SiC$_2$ (silicon dicarbide) (P$\bar{3}$m1), (11$\bar{2}$0) facet, 4.4 Å film; PBEsol; ionisation energy: 4.8 eV
RuGeS (Pmn2$_1$), (100) facet, 7.4 Å film; r2SCAN; ionisation energy: 4.6 eV